Calculated properties

At the rev-vdW-DF2 level, CH2CHCH* -> CHCHCH* + H* on RhSi(011) with the MnP structure, Si-terminated, in the b < a < c setting (remark: not checked against measurements) shows an energy of reaction with all species adsorbed separately of 0.23 eV.

According to PBEsol ΔSCF on r2SCAN+rVV10 geometries, a C atom (bonded to 2 H and 2 C; the higher in binding energy of 2 such) of gaseous butanethiol (BuSH) (free molecule) has a C 1s core ionization energy (vacuum-level reference, calibrated using one measured peak) of 290.76 eV and a ΔE_B(C 1s) relative to C bound to 4 H in CH4(g) of -0.08 eV.

According to PBEsol + Boltzmann transport with electron-phonon scattering, θ-CuGa2 (P4/mmm) (remark: the same calculation in r2SCAN missed its lab check on Hall coefficients for a constant mean free path) has an ordinary R_H at 295 K (H ∥ a, low-field limit, negative if electron-like) of -0.837 ×10⁻¹⁰ m³/C, an initial slope dρ_H/dB of the ordinary Hall resistivity at 295 K for B ∥ c (negative if electron-like) of -0.072 ×10⁻¹⁰ m³/C, an ordinary R_H at 295 K (low-field limit, directional average, negative if electron-like) of -0.582 ×10⁻¹⁰ m³/C and a phonon-limited Hall mobility at 295 K from direction-averaged transport coefficients of 8.5 cm²/Vs.

According to r2SCAN+rVV10, polar Pca2₁ Hf0.5Zr0.5O2 with cation-site fractions of 12.5% Y and 6.25% W (no applied stress, one SQS realization with cell contents Hf13Zr13Y4W2O64) (remark: not checked against measurements) has a computed E_gap (counting any defect levels) of 2.78 eV.

At the PBE0-D3(BJ)//ωB97X-D3(BJ) level, the gas-phase ion-pair formation e⁻ + HfCp(NMe2) → Hf(NMe2)⁺ + Cp⁻ + e⁻ (remark: not checked against measurements) shows an E_th (thermochemical, 0 K) of 8.33 eV.

At the PBEsol + Boltzmann transport with a constant relaxation time level, B33 PtHf (r2SCAN cell and atomic positions, with b > c > a) (remark: the same calculation in r2SCAN missed its lab check on Hall coefficients for a constant mean free path; the lattice has imaginary phonons at 295 K in one or more functionals) shows an ordinary R_H at 295 K (H ∥ a, low-field limit, negative if electron-like) of -6.41 ×10⁻¹⁰ m³/C, an ordinary Hall coefficient R_0 at 295 K in a weak field parallel to b (negative for electron-like carriers) of -2.15 ×10⁻¹⁰ m³/C, an initial slope dρ_H/dB of the ordinary Hall resistivity at 295 K for B ∥ c (negative if electron-like) of -2.44 ×10⁻¹⁰ m³/C and an ordinary R_H at 295 K (low-field limit, directional average, negative if electron-like) of -3.67 ×10⁻¹⁰ m³/C.

According to CCSD(T)//ωB97X-D3(BJ), the gas-phase ion-pair formation e⁻ + TeHMe → TeH⁻ + CH3⁺ + e⁻ (remark: not checked against measurements) has an E_th (thermochemical, 0 K) of 9.98 eV.

At the r2SCAN meta-GGA level, a substitutional Ru atom (Ru(Cu)) in Cu (copper) (remark: the same calculation in PBEsol missed its lab check) shows a relaxation volume ΔV_rel of 3.1 Å3, a rate of change of formation energy with (111) in-plane biaxial tensile strain of -40 meV/% and a formation energy change per unit tensile strain under [100] uniaxial stress of -5 meV/%.

According to transition-state theory on optB88-vdW//r2SCAN+rVV10, the reaction C5H13O2Si* + H2O → C5H14O3Si + H* at a full inhibitor layer of trimethoxy(propyl)silane (bound by Si(nPr)(OMe)3 + H* → SiC5H13O2* + CH4O; 2.0 per nm²) on amorphous TiO2 surface with an OH density of 4.1 nm⁻² (supercell area 1.46 nm², p_gas = 10 Pa) (remark: r2SCAN+rVV10 missed its lab check on layers' densities and losses; one patch of a glass that a learned potential made; the reference surface relaxed to a lower form) has a lg(k/s⁻¹) for the reaction starting from the adsorbed state, 250 °C of -2.7.

According to HSE06-D3(BJ)//r2SCAN+rVV10, the etch reaction ZrF4(s) + Hdmae(g) → ZrF3(dmae)(g) + HF(g) (dmae = 2-dimethylaminoethoxide) of ZrF4 bulk (C2/c) (remark: only r2SCAN+rVV10 has a lab check's verdict) has an energy change of the overall reaction per etched atom of 2.04 eV.

According to HSE06 hybrid DFT, a Sn-on-Si substitution (Sn(Si)) in C40 molybdenum disilicide (atoms exchanged with reservoirs of the pure elements) (remark: an unsure finite-size correction; not checked against measurements) has an E_form (E_F at midgap) of 2.14 eV, a ground-state defect charge for E_F − E_V = E_g/2 of 0.00 e and a defect formation energy at the valence band maximum (q = 0) of 2.14 eV.

At the LAK on r2SCAN geometries level, an In atom (bonded to 6 O at 2.01 to 2.55 Å) in indium gallium oxide (amorphous, 1 In per 2 Ga) (quenched sample no. 1, free of defects) (remark: such values missed their lab check, which had only other elements; a learned potential made the glass) shows an indium-115 quadrupolar coupling C_Q of -236 MHz.